Crystal, Space group, System, Functional, Remark, Result
B20 cobalt monosilicide, P213, Co vacancy, DFT-PBEsol, not checked against measurements, change in defect formation energy at -1.5% volumetric strain under hydrostatic deformation -67 meV; change in defect formation energy at +1.5% volumetric strain under hydrostatic deformation 59 meV; formation energy relative to the unstrained crystal at -2% biaxial strain in the (001) plane -125 meV; formation energy relative to the unstrained crystal at +2% biaxial strain in the (001) plane 83 meV; ΔEf at -1% strain under uniaxial stress along [100] -20 meV; ΔEf at +1% strain under uniaxial stress along [100] 17 meV
wurtzite AlN, P63mc, "Sr on Al's site, in its lowest form at each charge", DFT-HSE06, not checked against measurements, "hydrostatic strain-induced shift in formation energy for charge state q = 0 at ΔV/V = -1.5% 322 meV; hydrostatic strain-induced shift in formation energy for charge state q = 0 at ΔV/V = +1.5% -317 meV; formation enthalpy change of the defect in charge state 0 with -2% equibiaxial strain in the (001) plane 661 meV; formation enthalpy change of the defect in charge state 0 with +2% equibiaxial strain in the (001) plane -698 meV; strain-induced shift in formation energy for the lowest-energy defect orientation, uniaxial stress along [100], -1% strain, q = 0 104 meV; strain-induced shift in formation energy for the lowest-energy defect orientation, uniaxial stress along [100], +1% strain, q = 0 -133 meV"
θ-CuAl2, I4/mcm, Co on Cu's site, DFT-PBEsol, not checked against measurements, change in defect formation energy at -1.5% volumetric strain under hydrostatic deformation -38 meV; change in defect formation energy at +1.5% volumetric strain under hydrostatic deformation 37 meV; formation energy relative to the unstrained crystal at -2% biaxial strain in the (001) plane -48 meV; formation energy relative to the unstrained crystal at +2% biaxial strain in the (001) plane 26 meV; ΔEf at -1% strain under uniaxial stress along [100] -7 meV; ΔEf at +1% strain under uniaxial stress along [100] 5 meV
CsCl-type ruthenium monoaluminide, -, Co dopant on a Ru site, DFT-PBEsol, not checked against measurements, change in defect formation energy at -1.5% volumetric strain under hydrostatic deformation -69 meV; change in defect formation energy at +1.5% volumetric strain under hydrostatic deformation 64 meV; formation energy relative to the unstrained crystal at -2% biaxial strain in the (001) plane -108 meV; formation energy relative to the unstrained crystal at +2% biaxial strain in the (001) plane 80 meV; ΔEf at -1% strain under uniaxial stress along [100] -17 meV; ΔEf at +1% strain under uniaxial stress along [100] 14 meV
α-Al2O3, R-3c, "N on O's site next to a vacancy of O, in its lowest form at each charge", DFT-HSE06, not checked against measurements, "formation energy change ΔE_form at the VBM for defect charge -1 and a -1.5% hydrostatic change in cell volume 39 meV; formation energy change ΔE_form at the VBM for defect charge -1 and a +1.5% hydrostatic change in cell volume -46 meV; strain-induced shift in formation energy under -2% in-plane biaxial strain on (001), q = -1, EF = E_VBM 8 meV; strain-induced shift in formation energy under +2% in-plane biaxial strain on (001), q = -1, EF = E_VBM -266 meV; ΔE_form (-1% strain, uniaxial stress ∥ [100], q = -1, EF at VBM, most stable orientation) -28 meV; ΔE_form (+1% strain, uniaxial stress ∥ [100], q = -1, EF at VBM, most stable orientation) -77 meV"
hexagonal germanium(IV) oxide, -, "F dopant on an O site, ground-state structure at each charge state q", DFT-HSE06, not checked against measurements, "formation energy change ΔE_form at the VBM for defect charge -1 and a -1.5% hydrostatic change in cell volume 4 meV; formation energy change ΔE_form at the VBM for defect charge -1 and a +1.5% hydrostatic change in cell volume -4 meV; strain-induced shift in formation energy under -2% in-plane biaxial strain on (001), q = -1, EF = E_VBM 46 meV; strain-induced shift in formation energy under +2% in-plane biaxial strain on (001), q = -1, EF = E_VBM -61 meV; ΔE_form (-1% strain, uniaxial stress ∥ [100], q = -1, EF at VBM, most stable orientation) 6 meV; ΔE_form (+1% strain, uniaxial stress ∥ [100], q = -1, EF at VBM, most stable orientation) -20 meV"
β-Si3N4, P63/m, "Al on Si's site next to interstitial H, in its lowest form at each charge", DFT-HSE06, the pair may not be bound; not checked against measurements, "formation energy change ΔE_form at the VBM for defect charge -2 and a -1.5% hydrostatic change in cell volume 217 meV; formation energy change ΔE_form at the VBM for defect charge -2 and a +1.5% hydrostatic change in cell volume -218 meV; strain-induced shift in formation energy under -2% in-plane biaxial strain on (001), q = -2, EF = E_VBM 465 meV; strain-induced shift in formation energy under +2% in-plane biaxial strain on (001), q = -2, EF = E_VBM -536 meV; ΔE_form (-1% strain, uniaxial stress ∥ [100], q = -2, EF at VBM, most stable orientation) 24 meV; ΔE_form (+1% strain, uniaxial stress ∥ [100], q = -2, EF at VBM, most stable orientation) -134 meV"
carbon, Fd-3m, "pair made of a substitutional Al atom and H in an interstitial position, ground-state structure at each charge state q", DFT-HSE06, the pair may not be bound, "formation energy change ΔE_form at the VBM for defect charge -2 and a -1.5% hydrostatic change in cell volume 696 meV; formation energy change ΔE_form at the VBM for defect charge -2 and a +1.5% hydrostatic change in cell volume -684 meV; strain-induced change in formation energy of the defect in charge state -2 with the Fermi level at the valence band maximum, most favourable orientation, (001) biaxial strain of -2% 1044 meV; strain-induced change in formation energy of the defect in charge state -2 with the Fermi level at the valence band maximum, most favourable orientation, (001) biaxial strain of +2% -2265 meV; ΔE_form (-1% strain, uniaxial stress ∥ [110], q = -2, EF at VBM, most stable orientation) 177 meV; ΔE_form (+1% strain, uniaxial stress ∥ [110], q = -2, EF at VBM, most stable orientation) -706 meV"
diamond cubic elemental silicon, Fd-3m, "pair made of C in an interstitial position and H in an interstitial position, ground-state structure at each charge state q", DFT-HSE06, -, "formation energy change ΔE_form at the VBM for defect charge -1 and a -1.5% hydrostatic change in cell volume 54 meV; formation energy change ΔE_form at the VBM for defect charge -1 and a +1.5% hydrostatic change in cell volume -55 meV; strain-induced change in formation energy of the defect in charge state -1 with the Fermi level at the valence band maximum, most favourable orientation, (001) biaxial strain of -2% -384 meV; ΔE_form (-1% strain, uniaxial stress ∥ [110], q = -1, EF at VBM, most stable orientation) -187 meV; ΔE_form (+1% strain, uniaxial stress ∥ [110], q = -1, EF at VBM, most stable orientation) -120 meV"
monoclinic hafnium(IV) oxide, -, "pair made of a Si dopant on a Hf site and H in an interstitial position, ground-state structure at each charge state q", DFT-HSE06, not checked against measurements, "formation energy change ΔE_form at the VBM for defect charge +1 and a -1.5% hydrostatic change in cell volume 71 meV; formation energy change ΔE_form at the VBM for defect charge +1 and a +1.5% hydrostatic change in cell volume -101 meV; strain-induced shift in formation energy under -2% in-plane biaxial strain on (001), q = +1, EF = E_VBM -325 meV; strain-induced shift in formation energy under +2% in-plane biaxial strain on (001), q = +1, EF = E_VBM -4 meV; ΔEf (q = +1, EF = E_VBM) at -1% strain under uniaxial stress along [100] -79 meV; ΔEf (q = +1, EF = E_VBM) at +1% strain under uniaxial stress along [100] 72 meV"
4H-SiC, P63mc, "As on Si's site next to interstitial H, in its lowest form at each charge", DFT-HSE06, not checked against measurements, "hydrostatic strain-induced shift in formation energy for charge state q = 0 at ΔV/V = -1.5% 97 meV; hydrostatic strain-induced shift in formation energy for charge state q = 0 at ΔV/V = +1.5% -94 meV; formation enthalpy change of the defect in charge state 0 with -2% equibiaxial strain in the (001) plane 225 meV; formation enthalpy change of the defect in charge state 0 with +2% equibiaxial strain in the (001) plane -236 meV; strain-induced shift in formation energy for the lowest-energy defect orientation, uniaxial stress along [100], -1% strain, q = 0 33 meV; strain-induced shift in formation energy for the lowest-energy defect orientation, uniaxial stress along [100], +1% strain, q = 0 -51 meV"
indium gallium zinc oxide, P2/m, "Co dopant on a Ga site, cation-ordered cell, minimum-energy defect configuration for every charge state", DFT-HSE06, the supercell may bias an open shell's anisotropy; not checked against measurements, hydrostatic strain-induced shift in formation energy for charge state q = 0 at ΔV/V = -1.5% 3 meV; hydrostatic strain-induced shift in formation energy for charge state q = 0 at ΔV/V = +1.5% -3 meV; formation enthalpy change of the defect in charge state 0 with -2% equibiaxial strain in the (001) plane 11 meV; formation enthalpy change of the defect in charge state 0 with +2% equibiaxial strain in the (001) plane 0 meV; ΔEf (q = 0) at -1% strain under uniaxial stress along [100] -9 meV; ΔEf (q = 0) at +1% strain under uniaxial stress along [100] 8 meV
zinc-blende SiGe, F-43m, "N dopant on a Si site, ordered alloy, ground-state structure in each charge state", DFT-HSE06, not checked against measurements, "hydrostatic strain-induced shift in formation energy for charge state q = 0 at ΔV/V = -1.5% -174 meV; hydrostatic strain-induced shift in formation energy for charge state q = 0 at ΔV/V = +1.5% 164 meV; formation energy shift for q = 0 under -2% in-plane biaxial strain on (001), energetically preferred orientation -328 meV; formation energy shift for q = 0 under +2% in-plane biaxial strain on (001), energetically preferred orientation 258 meV; strain-induced shift in formation energy for the lowest-energy defect orientation, uniaxial stress along [110], -1% strain, q = 0 -75 meV; strain-induced shift in formation energy for the lowest-energy defect orientation, uniaxial stress along [110], +1% strain, q = 0 64 meV"
alpha-quartz SiO2, P3221, "vacancy of O next to interstitial H, in its lowest form at each charge", DFT-HSE06, not checked against measurements, "formation energy change ΔE_form at the VBM for defect charge +1 and a -1.5% hydrostatic change in cell volume -26 meV; formation energy change ΔE_form at the VBM for defect charge +1 and a +1.5% hydrostatic change in cell volume 33 meV; strain-induced shift in formation energy under -2% in-plane biaxial strain on (001), q = +1, EF = E_VBM -60 meV; strain-induced shift in formation energy under +2% in-plane biaxial strain on (001), q = +1, EF = E_VBM 82 meV; ΔE_form (-1% strain, uniaxial stress ∥ [100], q = +1, EF at VBM, most stable orientation) -46 meV; ΔE_form (+1% strain, uniaxial stress ∥ [100], q = +1, EF at VBM, most stable orientation) 3 meV"
face-centered cubic aluminium, -, substitutional Sn atom, DFT-PBEsol, this method missed its lab check, change in defect formation energy at -1.5% volumetric strain under hydrostatic deformation 87 meV; change in defect formation energy at +1.5% volumetric strain under hydrostatic deformation -84 meV; formation energy relative to the unstrained crystal at -2% biaxial strain in the (111) plane 131 meV; formation energy relative to the unstrained crystal at +2% biaxial strain in the (111) plane -124 meV; ΔEf at -1% strain under uniaxial stress along [100] 17 meV; ΔEf at +1% strain under uniaxial stress along [100] -17 meV
rock-salt zirconium(III) nitride, Fm-3m, O dopant on a N site, DFT-PBEsol, not checked against measurements, change in defect formation energy at -1.5% volumetric strain under hydrostatic deformation 2 meV; change in defect formation energy at +1.5% volumetric strain under hydrostatic deformation -5 meV; formation energy relative to the unstrained crystal at -2% biaxial strain in the (001) plane -5 meV; formation energy relative to the unstrained crystal at +2% biaxial strain in the (001) plane -16 meV; ΔEf at -1% strain under uniaxial stress along [100] 1 meV; ΔEf at +1% strain under uniaxial stress along [100] -3 meV
monoclinic gallium sesquioxide, -, "pair made of a C dopant on an O site and a C dopant on an O site, ground-state structure at each charge state q", DFT-HSE06, the supercell may bias an open shell's anisotropy; not checked against measurements, "formation energy change ΔE_form at the VBM for defect charge +1 and a -1.5% hydrostatic change in cell volume 117 meV; formation energy change ΔE_form at the VBM for defect charge +1 and a +1.5% hydrostatic change in cell volume -121 meV; strain-induced shift in formation energy under -2% in-plane biaxial strain on (001), q = +1, EF = E_VBM 112 meV; ΔEf (q = +1, EF = E_VBM) at -1% strain under uniaxial stress along [100] -40 meV; ΔEf (q = +1, EF = E_VBM) at +1% strain under uniaxial stress along [100] 46 meV"
fcc nickel, -, substitutional Nb atom, RPBE, this method missed its lab check, change in defect formation energy at -1.5% volumetric strain under hydrostatic deformation 110 meV; change in defect formation energy at +1.5% volumetric strain under hydrostatic deformation -103 meV; formation energy relative to the unstrained crystal at -2% biaxial strain in the (111) plane 216 meV; formation energy relative to the unstrained crystal at +2% biaxial strain in the (111) plane -187 meV; ΔEf at -1% strain under uniaxial stress along [100] 20 meV; ΔEf at +1% strain under uniaxial stress along [100] -21 meV
fluorite-type cobalt disilicide, -, Ta dopant on a Co site, DFT-PBEsol, not checked against measurements, "change in defect formation energy at -1.5% volumetric strain under hydrostatic deformation 231 meV; change in defect formation energy at +1.5% volumetric strain under hydrostatic deformation -225 meV; strain-induced change in formation energy for the most favourable defect orientation, (001) biaxial strain of -2% -24 meV; strain-induced change in formation energy for the most favourable defect orientation, (001) biaxial strain of +2% -721 meV; change in defect formation energy at -1% strain under uniaxial stress along [100], most favorable orientation -125 meV; change in defect formation energy at +1% strain under uniaxial stress along [100], most favorable orientation -115 meV"
zinc-blende ZnS, F-43m, "Ge on Zn's site, in its lowest form at each charge", DFT-HSE06, not checked against measurements, "formation energy change ΔE_form at the VBM for defect charge +2 and a -1.5% hydrostatic change in cell volume 75 meV; formation energy change ΔE_form at the VBM for defect charge +2 and a +1.5% hydrostatic change in cell volume -74 meV; strain-induced shift in formation energy under -2% in-plane biaxial strain on (001), q = +2, EF = E_VBM 192 meV; strain-induced shift in formation energy under +2% in-plane biaxial strain on (001), q = +2, EF = E_VBM 104 meV; ΔEf (q = +2, EF = E_VBM) at -1% strain under uniaxial stress along [110] 104 meV; ΔEf (q = +2, EF = E_VBM) at +1% strain under uniaxial stress along [110] 30 meV"
bcc wolfram, -, substitutional Y atom, DFT-PBEsol, this method missed its lab check, change in defect formation energy at -1.5% volumetric strain under hydrostatic deformation 186 meV; change in defect formation energy at +1.5% volumetric strain under hydrostatic deformation -191 meV; formation energy relative to the unstrained crystal at -2% biaxial strain in the (110) plane 270 meV; formation energy relative to the unstrained crystal at +2% biaxial strain in the (110) plane -320 meV; ΔEf at -1% strain under uniaxial stress along [100] 53 meV; ΔEf at +1% strain under uniaxial stress along [100] -59 meV
wurtzite GaN, P63mc, "F on N's site next to interstitial H, in its lowest form at each charge", DFT-HSE06, the pair may not be bound; not checked against measurements, "formation energy change ΔE_form at the VBM for defect charge +3 and a -1.5% hydrostatic change in cell volume 246 meV; formation energy change ΔE_form at the VBM for defect charge +3 and a +1.5% hydrostatic change in cell volume -249 meV; strain-induced shift in formation energy under -2% in-plane biaxial strain on (001), q = +3, EF = E_VBM 645 meV; strain-induced shift in formation energy under +2% in-plane biaxial strain on (001), q = +3, EF = E_VBM -301 meV; ΔE_form (-1% strain, uniaxial stress ∥ [100], q = +3, EF at VBM, most stable orientation) 210 meV; ΔE_form (+1% strain, uniaxial stress ∥ [100], q = +3, EF at VBM, most stable orientation) -24 meV"
zinc-blende boron nitride, -, "pair made of a C dopant on a N site and an O dopant on a N site, ground-state structure at each charge state q", DFT-HSE06, not checked against measurements, "hydrostatic strain-induced shift in formation energy for charge state q = 0 at ΔV/V = -1.5% 83 meV; hydrostatic strain-induced shift in formation energy for charge state q = 0 at ΔV/V = +1.5% -84 meV; formation energy shift for q = 0 under -2% in-plane biaxial strain on (001), energetically preferred orientation 157 meV; formation energy shift for q = 0 under +2% in-plane biaxial strain on (001), energetically preferred orientation -187 meV; strain-induced shift in formation energy for the lowest-energy defect orientation, uniaxial stress along [110], -1% strain, q = 0 35 meV; strain-induced shift in formation energy for the lowest-energy defect orientation, uniaxial stress along [110], +1% strain, q = 0 -54 meV"
rhombohedral LaAlO3, R-3c, "vacancy of O, in its lowest form at each charge", DFT-HSE06, "rough, as the host's stress is far from linear; not checked against measurements", "hydrostatic strain-induced shift in formation energy for charge state q = 0 at ΔV/V = -1.5% -27 meV; hydrostatic strain-induced shift in formation energy for charge state q = 0 at ΔV/V = +1.5% 19 meV; formation enthalpy change of the defect in charge state 0 with +2% equibiaxial strain in the (001) plane 30 meV; strain-induced shift in formation energy for the lowest-energy defect orientation, uniaxial stress along [100], -1% strain, q = 0 -22 meV; strain-induced shift in formation energy for the lowest-energy defect orientation, uniaxial stress along [100], +1% strain, q = 0 -11 meV"
CuAu-I ordered InGaAs2, -, "O dopant on an As site, ordered alloy, ground-state structure in each charge state", DFT-HSE06, not checked against measurements, "formation energy change ΔE_form at the VBM for defect charge +1 and a -1.5% hydrostatic change in cell volume -72 meV; formation energy change ΔE_form at the VBM for defect charge +1 and a +1.5% hydrostatic change in cell volume 66 meV; strain-induced shift in formation energy under -2% in-plane biaxial strain on (001), q = +1, EF = E_VBM 3 meV; strain-induced shift in formation energy under +2% in-plane biaxial strain on (001), q = +1, EF = E_VBM 6 meV; change in defect formation energy at -1% strain under uniaxial stress along [100] of the tetragonal cell for charge state +1, most favorable orientation, Fermi level at the VBM -4 meV; change in defect formation energy at +1% strain under uniaxial stress along [100] of the tetragonal cell for charge state +1, most favorable orientation, Fermi level at the VBM -18 meV"
zinc-blende indium monophosphide, -, "pair made of a P vacancy and H in an interstitial position, ground-state structure at each charge state q", DFT-HSE06, -, "formation energy change ΔE_form at the VBM for defect charge +2 and a -1.5% hydrostatic change in cell volume 83 meV; formation energy change ΔE_form at the VBM for defect charge +2 and a +1.5% hydrostatic change in cell volume -94 meV; strain-induced change in formation energy of the defect in charge state +2 with the Fermi level at the valence band maximum, most favourable orientation, (001) biaxial strain of +2% 111 meV; ΔE_form (-1% strain, uniaxial stress ∥ [110], q = +2, EF at VBM, most stable orientation) 118 meV; ΔE_form (+1% strain, uniaxial stress ∥ [110], q = +2, EF at VBM, most stable orientation) 29 meV"
m-zirconium(IV) oxide, -, "Pd dopant on a Zr site, ground-state structure at each charge state q", DFT-HSE06, not checked against measurements, hydrostatic strain-induced shift in formation energy for charge state q = 0 at ΔV/V = -1.5% -37 meV; hydrostatic strain-induced shift in formation energy for charge state q = 0 at ΔV/V = +1.5% 44 meV; formation enthalpy change of the defect in charge state 0 with -2% equibiaxial strain in the (001) plane -226 meV; formation enthalpy change of the defect in charge state 0 with +2% equibiaxial strain in the (001) plane 182 meV; ΔEf (q = 0) at -1% strain under uniaxial stress along [100] -3 meV; ΔEf (q = 0) at +1% strain under uniaxial stress along [100] 5 meV
MgO, Fm-3m, "vacancy of Mg next to a vacancy of Mg, in its lowest form at each charge", DFT-HSE06, the supercell may bias an open shell's anisotropy; not checked against measurements, "formation energy change ΔE_form at the VBM for defect charge -2 and a -1.5% hydrostatic change in cell volume 103 meV; formation energy change ΔE_form at the VBM for defect charge -2 and a +1.5% hydrostatic change in cell volume -114 meV; strain-induced change in formation energy of the defect in charge state -2 with the Fermi level at the valence band maximum, most favourable orientation, (001) biaxial strain of -2% 24 meV; strain-induced change in formation energy of the defect in charge state -2 with the Fermi level at the valence band maximum, most favourable orientation, (001) biaxial strain of +2% -322 meV; ΔE_form (-1% strain, uniaxial stress ∥ [110], q = -2, EF at VBM, most stable orientation) -74 meV; ΔE_form (+1% strain, uniaxial stress ∥ [110], q = -2, EF at VBM, most stable orientation) -182 meV"
cubic yttrium sesquioxide, Ia-3, "pair made of a N dopant on an O site and H in an interstitial position, ground-state structure at each charge state q", DFT-HSE06, the pair may not be bound; the supercell may bias an open shell's anisotropy; not checked against measurements, "formation energy change ΔE_form at the VBM for defect charge +3 and a -1.5% hydrostatic change in cell volume 140 meV; formation energy change ΔE_form at the VBM for defect charge +3 and a +1.5% hydrostatic change in cell volume -145 meV; strain-induced change in formation energy of the defect in charge state +3 with the Fermi level at the valence band maximum, most favourable orientation, (001) biaxial strain of -2% 71 meV; strain-induced change in formation energy of the defect in charge state +3 with the Fermi level at the valence band maximum, most favourable orientation, (001) biaxial strain of +2% -223 meV; ΔE_form (-1% strain, uniaxial stress ∥ [110], q = +3, EF at VBM, most stable orientation) -10 meV; ΔE_form (+1% strain, uniaxial stress ∥ [110], q = +3, EF at VBM, most stable orientation) -71 meV"
C54 titanium disilicide, Fddd, Sn dopant on a Si site, DFT-PBEsol, not checked against measurements, change in defect formation energy at -1.5% volumetric strain under hydrostatic deformation 144 meV; change in defect formation energy at +1.5% volumetric strain under hydrostatic deformation -140 meV; formation energy relative to the unstrained crystal at -2% biaxial strain in the (001) plane 331 meV; formation energy relative to the unstrained crystal at +2% biaxial strain in the (001) plane -300 meV; ΔEf at -1% strain under uniaxial stress along [100] 74 meV; ΔEf at +1% strain under uniaxial stress along [100] -73 meV
theta-tantalum(III) nitride, P-6m2, Cl dopant on a N site, DFT-PBEsol, not checked against measurements, change in defect formation energy at -1.5% volumetric strain under hydrostatic deformation 279 meV; change in defect formation energy at +1.5% volumetric strain under hydrostatic deformation -273 meV; formation energy relative to the unstrained crystal at -2% biaxial strain in the (001) plane 570 meV; formation energy relative to the unstrained crystal at +2% biaxial strain in the (001) plane -574 meV; ΔEf at -1% strain under uniaxial stress along [100] 109 meV; ΔEf at +1% strain under uniaxial stress along [100] -92 meV
wurtzite beryllium monoxide, P63mc, "oxygen divacancy, ground-state structure at each charge state q", DFT-HSE06, not checked against measurements, "formation energy change ΔE_form at the VBM for defect charge +1 and a -1.5% hydrostatic change in cell volume -14 meV; formation energy change ΔE_form at the VBM for defect charge +1 and a +1.5% hydrostatic change in cell volume 1 meV; strain-induced shift in formation energy under -2% in-plane biaxial strain on (001), q = +1, EF = E_VBM -71 meV; strain-induced shift in formation energy under +2% in-plane biaxial strain on (001), q = +1, EF = E_VBM 50 meV; ΔE_form (-1% strain, uniaxial stress ∥ [100], q = +1, EF at VBM, most stable orientation) -15 meV; ΔE_form (+1% strain, uniaxial stress ∥ [100], q = +1, EF at VBM, most stable orientation) 12 meV"